DFT results

PbZn3TeSSe2 in Cm; GGA-PBEsol; lowest ω_opt(Γ) (< 0 if imaginary) 52.29 1/cm; mean electronic dielectric constant ε_∞ 9.432; orientationally averaged refractive index in the long-wavelength limit 3.071
Ta2CuAl in I4/mmm; LDA; density of states N(E) averaged over approximately E_F ± 0.2 eV 0.468 states/eV per atom; Fermi-surface average of v_F 4.800 10⁵ m/s